Computed values

Compound; Symmetry; System; experiment; Method; Remark; Result
TmMnO3; P63cm; -; -; r2SCAN; -; "G 82 GPa; Young's modulus E 213 GPa"
SrLa2Cu6; P6/mmm; -; -; r2SCAN; -; formation enthalpy -0.14 eV/atom
FeSbO4; Cmmm; -; FeSbO4 (rutile, P42/mnm): density = 6 g/cm³ (powder); r2SCAN+U; -; "D_calc 6.01 g/cm³; E_compound − E_competing phases -75 meV/atom"
Ge (germanium); No. 96; -; -; derived from a search for surface states (r2SCAN); may differ on a face or cut of like energy; bulk bandgap retention at the surface with a semilocal functional 44 %
Ca4CoO6; R-3c; -; -; r2SCAN+rVV10; -; "G 67 GPa; Young's modulus E 171 GPa"
Ru3Ba2O10; No. 12; -; -; r2SCAN; -; average volume per atom 14.3 Å³/atom
Pt3Si2; No. 63; carbon interstitial defect; -; r2SCAN; -; "partial atomic volume of a single added C atom 11.7 Å³; M_tot(host cell + one C atom) − M_tot(host cell) 0.00 μB"
Sn3SrSe4; No. 6; (1 1 -1) surface plane; -; r2SCAN; -; surface formation energy 0.28 J m-2
Ga2BaSiSe6; No. 1; -; -; HSE06 with spin-orbit coupling; -; "HSE06 direct–fundamental gap difference including SOC 0.14 eV; HSE06 energy gap without minus with spin-orbit interaction 0.08 eV"
Ba4CoNbO8; Cmmm; -; -; r2SCAN; -; "maximum on-site magnetic moment 2.88 μB; volume magnetization μ0M 0.00 T; energy advantage of parallel spin alignment over the best alternative arrangement -20 meV per magnetic atom"
NiMg6; No. 63; -; -; r2SCAN; -; formation enthalpy -0.03 eV/atom
TcBi24As7S48; No. 1; -; -; r2SCAN+rVV10; the magnetic order is undecided; "maximum on-site magnetic moment 1.21 μB; volume magnetization μ0M 0.01 T; energy advantage of parallel spin alignment over the best alternative arrangement -1 meV per magnetic atom"
Al11BiSr8O24Se2; No. 81; -; -; HSE06; -; magnetization M 0.00 μB per atom
NiZn3Cd12Te16; No. 42; -; -; HSE06; -; calculated VBM–CBM gap 1.40 eV
LaLuO3; Pnma; (100) surface; -; r2SCAN; -; "semilocal electron affinity χ = E_vac − EC 0.92 eV; ionization potential (semilocal DFT) 5.57 eV"
A15 trichromium silicide; -; -; -; PBEsol; -; magnetization M 0.00 μB per atom